a single Nb adatom at an A step (with a square microfacet) of Co(0001)
functional: transition-state theory on RPBE
remark: the same calculation in r2SCAN+rVV10 missed its lab check on barriers
jump rate per path over the step edge to the lower terrace at 25 °C: 0.0062 s⁻¹
jump rate per path over the step edge to the lower terrace at 100 °C: 5.2 s⁻¹
jump rate per path over the step edge to the lower terrace at 250 °C: 11000 s⁻¹
jump rate per path over the step edge to the lower terrace at 400 °C: 770000 s⁻¹

a single Ta adatom at a B step (with a triangular microfacet) of Re(0001)
functional: transition-state theory on PBEsol with r2SCAN+rVV10's prefactor
remark: the same calculation in r2SCAN+rVV10 missed its lab check on barriers
jump rate per path over the step edge to the lower terrace at 25 °C: 9.4e-16 s⁻¹
jump rate per path over the step edge to the lower terrace at 100 °C: 3e-10 s⁻¹
jump rate per path over the step edge to the lower terrace at 250 °C: 0.00057 s⁻¹
jump rate per path over the step edge to the lower terrace at 400 °C: 1.7 s⁻¹

isolated Cu adatom on Ag(111) at an A step (square microfacet)
functional: transition-state theory on PBEsol with r2SCAN+rVV10's prefactor
remark: the same calculation in r2SCAN+rVV10 missed its lab check on barriers
jump rate per path over the step edge to the lower terrace at 25 °C: 2000 s⁻¹
jump rate per path over the step edge to the lower terrace at 100 °C: 130000 s⁻¹
jump rate per path over the step edge to the lower terrace at 250 °C: 1.6e+07 s⁻¹
jump rate per path over the step edge to the lower terrace at 400 °C: 2.2e+08 s⁻¹

Ti/Pt(100), single adatom at a close-packed step
functional: transition-state theory on PBEsol with r2SCAN+rVV10's prefactor
remark: the same calculation in r2SCAN+rVV10 missed its lab check on barriers; the adatom is metastable, as it's lower once it enters or rearranges the surface
jump rate per path over the step edge to the lower terrace at 25 °C: 1.9e-14 s⁻¹
jump rate per path over the step edge to the lower terrace at 100 °C: 3.7e-09 s⁻¹
jump rate per path over the step edge to the lower terrace at 250 °C: 0.0038 s⁻¹
jump rate per path over the step edge to the lower terrace at 400 °C: 8.3 s⁻¹

a single Mg adatom at a B step (with a triangular microfacet) of Ti(0001)
functional: transition-state theory on r2SCAN+rVV10 with PBEsol's prefactor
remark: this method missed its lab check on barriers
jump rate per path over the step edge to the lower terrace at 25 °C: 0.86 s⁻¹
jump rate per path over the step edge to the lower terrace at 100 °C: 280 s⁻¹
jump rate per path over the step edge to the lower terrace at 250 °C: 200000 s⁻¹
jump rate per path over the step edge to the lower terrace at 400 °C: 7.9e+06 s⁻¹

isolated Zn adatom on Al(111) at an A step (square microfacet)
functional: transition-state theory on RPBE with r2SCAN+rVV10's prefactor
remark: the same calculation in r2SCAN+rVV10 missed its lab check on barriers; only a scale, as the barrier is under 3 kT
jump rate per path over the step edge to the lower terrace at 250 °C: 2.1e+11 s⁻¹
jump rate per path over the step edge to the lower terrace at 400 °C: 3.5e+11 s⁻¹

Ru adatom on Ru(0001) at a B step with a triangular microfacet and Ta at every third edge site
functional: transition-state theory on r2SCAN+rVV10 with PBEsol's prefactor
remark: this method missed its lab check on barriers; the program warned about an electronic state; the slab's magnetism may be an artefact; the added element's arrangement is assumed
jump rate per path over the step edge to the lower terrace at 25 °C: 0.00054 s⁻¹
jump rate per path over the step edge to the lower terrace at 100 °C: 0.79 s⁻¹
jump rate per path over the step edge to the lower terrace at 250 °C: 3200 s⁻¹
jump rate per path over the step edge to the lower terrace at 400 °C: 320000 s⁻¹

isolated Pd adatom on Os(0001) at an A step (square microfacet)
functional: transition-state theory on PBEsol with r2SCAN+rVV10's prefactor
remark: the same calculation in r2SCAN+rVV10 missed its lab check on barriers
jump rate per path over the step edge to the lower terrace at 25 °C: 690 s⁻¹
jump rate per path over the step edge to the lower terrace at 100 °C: 55000 s⁻¹
jump rate per path over the step edge to the lower terrace at 250 °C: 8.2e+06 s⁻¹
jump rate per path over the step edge to the lower terrace at 400 °C: 1.3e+08 s⁻¹